{"compound": "Se4SnZr", "system": "isolated sheet, biaxial in-plane strain ε = -1.2%", "method": "RPBE", "work function [eV]": 5.77}
{"compound": "HfSiTe", "system": "sheet", "method": "WC", "work function [eV]": 4.67}